Simulation summary

[r2SCAN-D4//ωB97X-D3(BJ)] gas-phase abstraction reaction of H atoms with W(CH3)6 to give W(CH2)(CH3)5 and H2 (remark: the same calculation in ωB97M-V missed its lab check on activation energies): H(TS) − H(separated reactants) at 298 K on the doublet (S = 1/2) surface = -7.3 kJ mol⁻¹
[CCSD(T)//ωB97X-D3(BJ)] homogeneous gas-phase protolytic reaction between GeH4 and HN(CH3)2 producing GeH3N(CH3)2 and H2 (remark: the same calculation in ωB97M-V missed its lab check on activation energies; its basis overbinds saddles with such heavy atoms, so the barrier is probably too low): activation enthalpy at 298 K relative to the separated reactants on the singlet surface = 179.5 kJ mol⁻¹
[PW6B95-D3(BJ)//ωB97X-D3(BJ)] gas-phase protolysis SiCl(CH3)3 + CH3C(O)OH → Si(CH3)3(OC(CH3)(O)) + HCl (remark: the same calculation in ωB97M-V missed its lab check on activation energies): activation enthalpy at 298 K relative to the separated reactants on the singlet surface = 88.4 kJ mol⁻¹
[PW6B95-D3(BJ)//ωB97X-D3(BJ)] gas-phase oxidative addition Mo(EtCp)2 + NH3 → MoH(EtCp)2(NH2) (remark: the same calculation in ωB97M-V missed its lab check on activation energies): activation enthalpy at 298 K relative to the separated reactants on the singlet surface = 59.2 kJ mol⁻¹
[PW6B95-D3(BJ)//ωB97X-D3(BJ)] the gas-phase protolysis TaCp(CO)4 + N2H4 → Ta(NH2NH)(CO)4 + CpH (remark: the same calculation in ωB97M-V missed its lab check on activation energies; the saddle lies below the separated products): activation enthalpy at 298 K relative to the separated reactants on the singlet surface = 130.4 kJ mol⁻¹
[PBE0-D3(BJ)] gas-phase reaction CH3CH2N(CH3)CH3 → HN(CH3)2 + C2H4 (remark: the same calculation in ωB97M-V missed its lab check on main-group barriers): ΔH‡ at 298 K for one step = 262.5 kJ mol⁻¹, activation entropy at 298 K and 1 bar (one step) = -3 J/(mol K)
[PW6B95-D3(BJ)//ωB97X-D3(BJ)] the gas-phase protolysis WCl3F2 + HF → WCl2F3 + HCl (remark: the same calculation in ωB97M-V missed its lab check on activation energies; the saddle lies below the separated products; strong spin-orbit coupling is left out): H(TS) − H(separated reactants) at 298 K on the doublet (S = 1/2) surface = -19.4 kJ mol⁻¹
[r2SCAN-D4//ωB97X-D3(BJ)] gas-phase ligand substitution of Ta(CH3)3Cl2 with SiH3N(CH3)2, giving Ta(N(CH3)2)(CH3)2Cl2 and releasing SiH3CH3 (remark: not checked against measurements): activation enthalpy at 298 K relative to the separated reactants on the singlet surface = 85.6 kJ mol⁻¹
[PBE0-D3(BJ)//ωB97X-D3(BJ)] homogeneous gas-phase protolytic reaction between Si(CH3)4 and CH3OH producing Si(CH3)3(OCH3) and CH4 (remark: the same calculation in ωB97M-V missed its lab check on activation energies): activation enthalpy at 298 K relative to the separated reactants on the singlet surface = 182.4 kJ mol⁻¹
[r2SCAN-D4//ωB97X-D3(BJ)] gas-phase abstraction from Ti(CH3)Cl3 by OH to form Ti(CH2)Cl3 and H2O (remark: the same calculation in ωB97M-V missed its lab check on activation energies): H(TS) − H(separated reactants) at 298 K on the doublet (S = 1/2) surface = -22.8 kJ mol⁻¹
[r2SCAN-D4//ωB97X-D3(BJ)] gas-phase ligand-exchange reaction MoH2Cl2 + BH3 → MoH3Cl + BH2Cl (remark: not checked against measurements; the saddle lies below the separated products): ΔH‡(298 K) relative to separated reactants on the triplet surface = -41.7 kJ mol⁻¹
[r2SCAN-D4//ωB97X-D3(BJ)] gas-phase abstraction from TaF5 by GeH3 to form TaF4 and GeH3F (remark: the same calculation in ωB97M-V missed its lab check on activation energies; the saddle lies below the separated products; strong spin-orbit coupling is left out): H(TS) − H(separated reactants) at 298 K on the doublet (S = 1/2) surface = 35.9 kJ mol⁻¹
[PBE0-D3(BJ)//ωB97X-D3(BJ)] homogeneous gas-phase protolytic reaction between Ta(CH3)3Cl2 and HBr producing Ta(CH3)3BrCl and HCl (remark: the same calculation in ωB97M-V missed its lab check on activation energies): activation enthalpy at 298 K relative to the separated reactants on the singlet surface = 38.0 kJ mol⁻¹
[PW6B95-D3(BJ)//ωB97X-D3(BJ)] homogeneous gas-phase protolytic reaction between InH2(CH3) and H2 producing InH3 and CH4 (remark: the same calculation in ωB97M-V missed its lab check on activation energies): activation enthalpy at 298 K relative to the separated reactants on the singlet surface = 141.0 kJ mol⁻¹
[PBE0-D3(BJ)//ωB97X-D3(BJ)] the gas-phase protolysis Rh(EtCp)(CO)2 + CH3SH → Rh(CH3S)(CO)2 + EtCpH, EtCpH: 1-ethylcyclopentadiene (remark: the same calculation in ωB97M-V missed its lab check on activation energies; the saddle lies below the separated products; part of the path wasn't followed, so the barrier may be higher): activation enthalpy at 298 K relative to the separated reactants on the singlet surface = 47.3 kJ mol⁻¹
[r2SCAN-D4//ωB97X-D3(BJ)] the gas-phase ligand exchange Ti(CH3)Cl3 + SiH3N(CH3)2 → Ti(N(CH3)2)Cl3 + SiH3CH3 (remark: not checked against measurements): activation enthalpy at 298 K relative to the separated reactants on the singlet surface = 51.4 kJ mol⁻¹